Simulation summary

formula, symmetry, system, method, result
2H-WSe2, P63/mmc, "+2.4% biaxial strain in the (0001) plane, other dimensions held", PBE+D3(BJ), mean distance to the nearest neighbour 2.552 Å; shortest distance from W to its first shell of neighbours 2.552 Å; longest distance from W to its first shell of neighbours 2.552 Å
BiSbSe3, -, 2D form, GGA-PBEsol, mean distance to the nearest neighbour 2.827 Å; height between the outermost atoms 6.965 Å; lattice constant a 4.052 Å; lattice constant b 21.09 Å; mean distance from the Se site to its first shell of neighbours 2.913 Å
monoclinic GaAlO3, C2/m, +5.4% shear strain between [001] and [010], GGA-PBEsol, mean distance to the nearest neighbour 1.846 Å; shortest distance from Al to its first shell of neighbours 1.855 Å; longest distance from Al to its first shell of neighbours 2.062 Å
KGaGeO4, P63, on the lattice of KGaSiO4, GGA-PBEsol, mean distance to the nearest neighbour 1.899 Å; mean distance from the Ge site to its 4 nearest neighbours 1.742 Å
ReNbS4, -, "2D form, +0.8% biaxial strain in its plane", GGA-PBE, mean distance to the nearest neighbour 2.416 Å; height between the outermost atoms 3.179 Å; shortest distance from Nb to its first shell of neighbours 2.457 Å; longest distance from Nb to its first shell of neighbours 2.470 Å
orthorhombic ZnHgCdS3, Imm2, +6.75% shear strain between [001] and [100], LDA, mean distance to the nearest neighbour 2.408 Å; shortest distance from S to its first shell of neighbours 2.312 Å; longest distance from S to its first shell of neighbours 2.518 Å
monoclinic Ni4Pd2Co3Fe3, Cm, "+3.6% uniaxial strain along [100], other dimensions held", GGA-PBEsol, mean distance to the nearest neighbour 2.485 Å; shortest distance from Ni to its first shell of neighbours 2.466 Å; longest distance from Ni to its first shell of neighbours 2.668 Å
wurtzite GaAs, -, "+2.4% biaxial strain in the (0001) plane, other dimensions held", GGA-PBE, mean distance to the nearest neighbour 2.514 Å; shortest distance from Ga to its first shell of neighbours 2.514 Å; longest distance from Ga to its first shell of neighbours 2.531 Å
CaPb3, Pm-3m, on the lattice of LaPb3, GGA-PBEsol, mean distance to the nearest neighbour 3.451 Å; mean distance from the Ca site to its 12 nearest neighbours 3.451 Å
SiO2, P6222, "+1% uniaxial strain along [0001], other dimensions held", GGA-PBE, mean distance to the nearest neighbour 1.627 Å; shortest distance from O to its first shell of neighbours 1.627 Å; longest distance from O to its first shell of neighbours 1.627 Å
Na4CuPdF8, P-1, "+1.6% biaxial strain in the (100) plane, other dimensions held", r²SCAN, mean distance to the nearest neighbour 2.041 Å; shortest distance from Na to its first shell of neighbours 2.261 Å; longest distance from Na to its first shell of neighbours 2.731 Å
cubic KBH4, F-43m, "+2% uniaxial strain along [110], other dimensions held", GGA-PBE, mean distance to the nearest neighbour 1.497 Å; shortest distance from B to its first shell of neighbours 1.230 Å; longest distance from B to its first shell of neighbours 1.231 Å
rhombohedral CdGePAs, R3m, +4.5% shear strain between [11-20] and [0001], GGA-PBEsol, mean distance to the nearest neighbour 2.386 Å; shortest distance from Cd to its first shell of neighbours 2.463 Å; longest distance from Cd to its first shell of neighbours 2.699 Å
trigonal Sc2Ge2Te5, P-3m1, "+2.4% biaxial strain in the (0001) plane, other dimensions held", rev-vdW-DF2, mean distance to the nearest neighbour 2.947 Å; shortest distance from Sc to its first shell of neighbours 2.865 Å; longest distance from Sc to its first shell of neighbours 3.103 Å
trigonal SnVSe2S2, P3m1, "-4.5% uniaxial strain along [1-100], other dimensions held", PBE+D3(BJ), mean distance to the nearest neighbour 2.478 Å; shortest distance from V to its first shell of neighbours 2.353 Å; longest distance from V to its first shell of neighbours 2.555 Å
trigonal SnIn6ZnN8, P3m1, on the lattice of ZnIn6GeN8, GGA-PBE, mean distance to the nearest neighbour 2.082 Å; mean distance from the Sn site to its 4 nearest neighbours 2.078 Å